First-principles data

chalcopyrite ZnSnN2 in I-42d, (110) surface, 8.4 Å film / AM05 (remark: doubtful: it includes the strain energy of another functional's geometry) / E_surf 1.7 J/m^2
ordered GaSe₀.₅S₀.₅ in R3m, #160, two-dimensional crystal, layer count 3 / r²SCAN+D3(BJ) / directionally averaged hole effective mass (harmonic mean) 5.656 m₀
Ba2MgB2O6 in R-3m, Cl substituting for O, 1 in 24 / DFT-r2SCAN / total magnetization of the cell 1 μB / largest single-site spin moment (m_max) 0.150 μB
hexagonal close-packed aluminum (101̄1), 6.5 Å thick film / DFT-PBEsol / E_vac − E_F 4.2 eV [lab value: Al (fcc, Fm-3m): work function 4.2 eV (photoelectric)]
AuSeO₄ in I4̄, #82 / MACE-MPA-0 (machine-learned potential) / V/N 16 A^3/atom
MgHOF in Pnma, #62, P dopant on an O site, 1 out of 8 / HSE06+SOC / theoretical maximum bandgap in the neighbourhood of the Fermi energy 1.789 eV / theoretical occupied-unoccupied gap 1.789 eV / total magnetization of the cell 1 μB / largest single-site spin moment (m_max) 0.380 μB / magnitude of the largest atomic orbital magnetic moment 0.007 μB
PbZnCd2SSe3 in Pm / SCAN+rVV10 / V/N 27 A^3/atom
BaZn2Sb2 in P4/nmm, (100) surface, 10.1 Å film / BEEF-vdW / average DOS within approximately ±0.2 eV of the Fermi level 0.395 states/eV per atom
Bi3Se3O in P63/m, (0001) surface, 15.1 Å film / DFT-HSE06 / theoretical bandgap 0.0 eV
Cd₄Zn₂STe₅ in P1, #1 / DFT-HSE06 / theoretical maximum bandgap in the neighbourhood of the Fermi energy 1.468 eV / theoretical occupied-unoccupied gap 1.468 eV
Ba₃Nb₄O₁₂ in Im3̄m, #229, neutral vacant Ba site, 38 atoms per supercell / DFT-r2SCAN / average displacement of first-nearest-neighbor atoms away from the defect site 0.040 Å / largest displacement of a host atom 0.049 Å
MgYRh₄Sb₂ (112̄0) in R3̄m, #166, 11.1 Å thick film / DFT (LDA) / average DOS within approximately ±0.2 eV of the Fermi level 0.610 states/eV per atom